According to r2SCAN+rVV10, the band of the Cu-S stretch of S bonded to C and two Cu (mixed with the skeletal bend at S bonded to C and two Cu; skeletal bend at CH2 bonded to C and S; one mode per cell) at the reacting site after the step EtSH → SEt* + H* (EtSH dissociates at a bond to H) on bare copper (111) substrate (supercell cross-section 0.9 nm²) (remark: the product may have lower forms) has a mean length of the stretching bonds of 2.242 Å, a Cartesian force constant between the bond's two atoms (along the bond) of 5.3 eV/Å² and a share of the named motion in the band of 28 %.
According to r2SCAN+rVV10, a short-circuited thin-film capacitor of (001)-oriented P4mm BaTiO3 contacted by the RuO2 planes of two SrRuO3(001) electrodes (17 cation planes thick, ending in BaO, cubic perovskite SrRuO3 strained to fit the film, abrupt single-domain model, with La in place of all the outermost cations at its top interface, polarized away from the top interface) (remark: the same calculation in HSE06 missed its lab check; sensitive to spin; a band edge is near the Fermi level in r2SCAN+rVV10, so carriers may spill into the film) has an electron barrier (interface that the polarization points away from) of 0.38 eV, an electron barrier (interface that the polarization points toward) of 0.15 eV, a hole barrier (interface that the polarization points away from) of 1.85 eV and a hole barrier (interface that the polarization points toward) of 2.07 eV.
According to scalar-relativistic ωB97M-V, an isolated pair of neutral Ge and Rb atoms (lowest electronic state found, spin-unrestricted) (remark: unlike r2SCAN's) has a net number of unpaired spins (0.5 Å apart) of 1 and a net number of unpaired spins (2.2 Å apart) of 1.
According to r2SCAN+rVV10, the reaction PH3 → PH2* + H* (with the H going to the surface's O, opening one of the surface's Si-O bonds) on amorphous SiO2 with a methylated surface, used as a model of SiOCH, having 2.8 Si-CH3 and 1.4 OH per square nanometer (simulation cell cross-section 1.45 nm²) (remark: one patch of a glass that a learned potential made; the slab may have a lower form) has a length of the new H-O bond in the product of 0.96 Å and a length of the new P-Si bond in the product of 2.23 Å.
At the r2SCAN meta-GGA level, Ru (Fm-3m) (in tension along [111], other stresses relaxed) (remark: past the first instability in r2SCAN) shows a transverse strain (perpendicular to the load and to [1-10], at 20% tensile strain) of -2.7 %, a transverse strain (perpendicular to the load and to [1-10], at 22.5% tensile strain) of -3.0 % and a transverse strain (perpendicular to the load and to [1-10], at 25% tensile strain) of -3.3 %.
At the DFT (PBEsol) level, perovskite-type BaZrO3 ((001) epilayer with 0% biaxial strain, sp. gr. C2/m, pseudocubic a ≤ b) (remark: the same calculation in PBEsol on the r2SCAN+rVV10 structure missed its lab check; its symmetry isn't settled) shows an optical permittivity along a of 4.93, an optical permittivity along b of 4.93 and an optical permittivity along c of 4.97.
At the HSE06 hybrid DFT level, S on O's site in InGaZnO4 (P2/m) (Ga and Zn ordered in rows, charge +3, spin 1/2, on the O site with 3 In and 1 Zn at a mean 2.12 Å, about C1 symmetry, nucleus: O with 1 Zn at 2.02 Å, 2 In at 2.16 to 2.20 Å and 1 S at 2.27 Å, 2.27 Å from the atom with the most spin) (remark: this charge is never the stable one) shows an isotropic ¹⁷O hyperfine coupling a of -93.5 MHz, an axial ¹⁷O hyperfine coupling b (A∥ = a + 2b) of -48.4 MHz, a quadrupole coupling eQVzz/h of ¹⁷O of -4.41 MHz, a field-gradient asymmetry η of 0.30, a net spin on the atom (in its Voronoi cell) of 0.301 electrons and a net s spin on the atom (in its PAW sphere) of 0.013 electrons.
At the transition-state theory with Eckart tunneling on PW6B95-D3(BJ)//ωB97X-D3(BJ) level, the gas-phase ligand exchange SiH3N(CH3)2 + Zn(C2H5)2 → SiH3CH2CH3 + Zn(N(CH3)2)(C2H5) (remark: not checked against measurements) shows a log10 of the rate constant in cm³ molecule⁻¹ s⁻¹ (100 °C, high-pressure limit) of -25.8, a log10 of the rate constant in cm³ molecule⁻¹ s⁻¹ (200 °C, high-pressure limit) of -23.8, a log10 of the rate constant in cm³ molecule⁻¹ s⁻¹ (300 °C, high-pressure limit) of -22.5 and a log10 of the rate constant in cm³ molecule⁻¹ s⁻¹ (400 °C, high-pressure limit) of -21.5.
According to r2SCAN on r2SCAN+rVV10 geometries, the 180° domain wall on (10-10) in wurtzite Al0.833Ga0.167N (the zigzag inversion boundary IDB*, one random arrangement of 216 sites) (remark: not checked against measurements) has a wall energy of 261 mJ/m² and a mean barrier for the wall to move one step, held flat of 562 mJ/m².
At the LDA + Kubo-Greenwood on PBEsol geometries level, randomly placed Si vacancies in iridium monosilicide (Pnma, No. 62) (12% of Si sites, equivalent to 6.0 per 100 total lattice sites, no thermal vibrations, isotropic average) (remark: not checked against measurements; part may come from the host's own distortion; a cell changed shape, which a film might not allow) shows a residual resistivity of 193 μΩ cm and a residual resistivity per defect concentration of 32 μΩ cm per % of sites.
According to r2SCAN molecular dynamics, the recoil ejection of NH from the surface of β-Si3N4(0001) with 6.0 Cl and 6.0 NH per nm² (single trajectory, recoil energy 11.86 eV, whole NH group kicked along the outward surface normal, 2 N–Si bonds to the surface, group's N atom 1.88 Å below the topmost atom, 1.50 nm² cell, 0 K) has a greatest force pulling the NH back of 8.58 eV/Å, a rise of the NH at the greatest force of 0.88 Å, an angle of its flight from the normal (as the NH comes clear) of 14 degrees, a kinetic energy of its lateral motion (as the NH comes clear) of 0.01 eV, a kinetic energy of its rotation and vibration (as the NH comes clear) of 0.04 eV and a kinetic energy of the slab (as the NH comes clear) of 2.47 eV.
At the ωB97M-V//ωB97X-D3(BJ) level, the gas-phase dissociative electron attachment e⁻ + InCl3(OMe2) → InCl2(OMe2)⁻ + Cl (remark: not checked against measurements) shows a thermochemical threshold energy at 0 K of 1.15 eV.
At the r2SCAN meta-GGA level, cleavage through a sheet of interstitial H in the (01-12) plane of aluminium oxide (R-3c, No. 167) (α-Al2O3-type structure, 8.2 H atoms/nm² = 2 per 2D primitive cell, no net charge, split between atomic layers 1.35 Å apart to give two O-terminated faces) shows a traction (at a rigid opening of 0.25 Å) of 30.7 GPa, a traction (at a rigid opening of 0.39 Å) of 33.6 GPa, a traction (at a rigid opening of 0.45 Å) of 33.3 GPa, a traction (at a rigid opening of 0.65 Å) of 29.1 GPa, a traction (at a rigid opening of 0.9 Å) of 21.7 GPa and a traction (at a rigid opening of 1.4 Å) of 10.5 GPa.
At the r2SCAN meta-GGA level, an O atom (bonded to 3 Ga; 2.58 Å from the defect) at an O vacancy (charge 0; the missing O was bonded to 1 In and 2 Ga; nearest metals Ga at 1.6 Å, In at 1.6 Å, Ga at 2.7 Å, Ga at 3.0 Å and In at 3.2 Å) in amorphous InGaO_x (In/Ga = 1/1) (remark: not checked against measurements; a learned potential made the glass; with the core hole its sign may differ) shows an initial-state O 1s binding-energy shift (relative to its element's mean in the defect-free film) of -0.04 eV and an initial-state O 1s binding-energy shift (relative to the same atom without the defect) of 0.20 eV.
At the r2SCAN+rVV10 level, the reaction Si-O + NH3 → Si-NH2 + H-O of one molecule with one Si-O bond in glassy Al2SiO5 (at one 1.61 Å bond picked for a low transition state, with the attacked Si bonded to 4 O, and the leaving O to 1 Si and 1 Al at an angle of 122° to the bond, before the molecule comes) (remark: a learned potential made the glass) shows a Bader charge of the attacked Si of 3.24 e and a Bader charge of the leaving O of -1.62 e.
At the r2SCAN+rVV10//rev-vdW-DF2 level, surface decomposition of CH3C(CH)O* to CH3CCH* + O* on the Si termination of CoSi2(111) (remark: the same calculation in rev-vdW-DF2 missed its lab check) shows an activation barrier from the adsorbed reactant of 1.22 eV.
At the PBEsol on r2SCAN+rVV10 geometries level, a freestanding anatase (I41/amd) TiO2 (112) slab with 6 cation layers (adsorbate density 1 HF/29 Å² on each face) (remark: not checked against measurements) shows a surface energy (mean of both faces, relative to the crystal and free HF at 0 K) of 0.06 J/m² and an energy change from the bare film (per HF taken up, negative if favorable) of -1.491 eV.
At the HSE06 hybrid DFT level, tetragonal (P42/nmc) ZrO2 with Pb on 3.12% of the cation sites and compensating vacancies on 1.56% of the O sites (stress-free, one quasi-random Zr31PbO63 cell) (remark: not checked against measurements; the tetragonal cell is distorted, and is tetragonal only on average) shows a shortest edge of the pseudocubic cell of 5.096 Å, a middle edge of the pseudocubic cell of 5.103 Å and a longest edge of the pseudocubic cell of 5.240 Å.
According to ωB97M-V/SMD//B3LYP-D4, the aqueous cleavage of the Ge-Ge bond of Ge(GeH3)(OH)2-GeH3 (a cluster model of germanium) by F⁻ (3 further explicit waters, etchant at 1 mol/L, direct path with no adduct) (remark: this method missed its lab check) has an electronic energy of the reactant complex relative to the separated reactants of -51.5 kJ/mol, an electronic energy of the first transition state relative to the separated reactants (Ge-F forms and Ge-Ge breaks) of 37.6 kJ/mol, an electronic energy of the intermediate relative to the separated reactants (with the bond broken and a new group on the center) of 27.9 kJ/mol, an electronic energy of the second transition state relative to the separated reactants (H transfer) of 62.5 kJ/mol and an electronic energy of the product complex relative to the separated reactants of -16.9 kJ/mol.
According to rev-vdW-DF2 with HSE06 band edges, Mn substituting for Hf in polar orthorhombic hafnium dioxide (Pca21, No. 29) (Δμ_i = 0 for all elements, relative to the elemental phases) (remark: not checked against measurements) has a formation energy with Fermi level in mid gap of 6.13 eV and a most stable charge with Fermi level in mid gap of -1 e.
According to DFT (PBEsol), diffusion of interstitial Pt in aluminum nitride (path: the lowest for long-range travel within one plane, charge 0) (remark: not checked against measurements) has a migration barrier of 1.26 eV, a migration volume (positive if pressure raises the barrier) of 2.9 Å³, a slope of the migration barrier with tensile biaxial strain in the (001) plane of 4 meV/%, a slope of the migration barrier with tensile strain under uniaxial stress along [100] (minimum over orientations) of -6 meV/% and a slope of the migration barrier with tensile strain under uniaxial stress along [100] (maximum over orientations) of 5 meV/%.
At the PBE0-D3(BJ)//ωB97X-D3(BJ) level, the Co(acac)2 + AlH3 → CoH(acac) + AlH2(acac) ligand-transfer reaction in the gas phase (acac: acetylacetonate) (remark: not checked against measurements; one step's saddle wasn't found in DFT) shows a transition-state enthalpy at 298 K (relative to the separated reactants, quartet path, step 2 of 2) of -119.0 kJ/mol.
According to HSE06 on r2SCAN geometries, interstitial Co at the 30° Shockley partial in silicon (Fd-3m, No. 227) (Burgers vector 1/6⟨112⟩, line along ⟨110⟩, glide plane (111), core structure: glide set, with its core atoms paired along the line, one defect per 15.4 Å of line) (remark: the same calculation in r2SCAN missed its lab check; for the charge and state that HSE06 prefers) has a binding energy to the dislocation (positive if they attract, charge +1) of 0.10 eV, a binding energy to the dislocation (positive if they attract, charge 0) of 0.56 eV and a binding energy to the dislocation (positive if they attract, charge -1) of 0.91 eV.
According to ωB97M-V/SMD//B3LYP-D4, the second intermediate in the aqueous cleavage of the Si-N bond of Si(NHSiH3)2F-NHSiH3 (a cluster model of silicon nitride) by NH3 (3 further explicit waters, etchant at 1 mol/L, associative path; at this point: adduct) has a Si-N Wiberg bond order (bond to the leaving group) of 0.41, an intrinsic atomic orbital charge on the central Si of 1.78 e, an intrinsic atomic orbital charge on the leaving N of -0.94 e and a Si-O Wiberg bond order (new bond) of 0.69.
According to rev-vdW-DF2, rhombohedral Al4C3 (R-3m) (remark: not checked against measurements) has a formation energy of -0.18 eV per atom. As measured, it has a formation enthalpy of -49.5 kcal/mol (rhombohedral).
According to r2SCAN+rVV10 on rescaled PBEsol geometries, the step along [1-10] on the (110) surface of MoSi2 (C11b structure, unreconstructed, one layer high, from the vicinal (2 2 -1) surface with terraces 15.6 Å wide, lowest-energy edge termination in PBEsol at midway chemical potentials, whose least coordinated atom is Si with 5 neighbours, with 1 more Si atom per period than the crystal and its terraces would have) (remark: this method missed its lab check) has a step formation energy per period (chemical potentials midway between the pure elements' limits) of 285 meV, a step formation energy per length (chemical potentials midway between the pure elements' limits) of 63.0 meV/Å, a step formation energy per period (Mo-rich, at pure Mo's chemical potential) of 653 meV and a step formation energy per period (Si-rich, at pure Si's chemical potential) of -82 meV.
According to DD-PBE0 on r2SCAN+rVV10 geometries, Al/Cl co-substituted anatase TiO2 with 2 Al on the Ti sublattice and 2 Cl on the O sublattice per 8 f.u. (lowest-energy configuration found, relaxed to zero stress, space group P-1) (remark: not checked against measurements) has a calculated band gap of 4.29 eV.
According to scalar-relativistic r2SCAN, an isolated N⁰–Pt⁰ atom pair (lowest-lying state found, rV(r)/(Z_1Z_2) in atomic units) (remark: not checked against measurements) has a screening function (0.2 Å apart) of 0.218, a screening function (0.25 Å apart) of 0.168, a screening function (0.3 Å apart) of 0.131, a screening function (0.35 Å apart) of 0.102, a screening function (0.4 Å apart) of 0.0811 and a screening function (0.45 Å apart) of 0.0652.
At the harmonic transition-state theory on optB88-vdW//rev-vdW-DF2 level, the loss of one H atom from adsorbed SiH2F to the Mo(111) surface, leaving SiHF* and H* (remark: the same calculation in rev-vdW-DF2 missed its lab check on barriers) shows a log10 of the forward rate constant in s⁻¹ (200 °C) of 10.2, a log10 of the forward rate constant in s⁻¹ (300 °C) of 10.7, a log10 of the forward rate constant in s⁻¹ (400 °C) of 11.1 and a log10 of the backward rate constant in s⁻¹ (300 °C, per site at unit coverages) of 8.7.
At the HSE06-D3(BJ)//r2SCAN+rVV10 level, the reaction Hf(acac)* + F* + Hacac(g) → Hf(acac)2* + HF(g) at a top Hf atom (originally bonded to already come out onto the surface, 6.3 Å from its site, and has 6 F) on fluorinated m-HfO2(-111) with 18.3 F/nm² (restructured surface, 1.31 nm² supercell) (remark: not checked against measurements; the surface has many rebuilt forms, and lower ones may exist; the surface is metastable, as it has a lower form) shows a reaction energy of the ligand's uptake of -0.82 eV.
At the r2SCAN meta-GGA level, V_O plus 2 N replacing 2 neighboring O, near the a-Al2O3/a-InGaZnO4 heterointerface (1.2 Å into the a-Al2O3 from interface 1) (remark: one site in one model; one charge is only metastable; the glass itself may hold the carrier; the defect moves or rebonds away from this site; includes a wider rearrangement of the stack; an unsure charge correction; the same calculation in HSE06 missed its lab check) shows a transition level above valence band of amorphous InGaZnO4 (+4/+3) of 0.03 eV.
At the ωB97M-V//ωB97X-D3(BJ) level, the gas-phase dissociation acnac⁺ (rearranged) → CH3CCHC(O)CH3⁺ + NMe (parent molecule: the neutral radical of the 4-methylamino-3-penten-2-onato ligand) (remark: not checked against measurements) shows a dissociation energy at 0 K of 5.45 eV.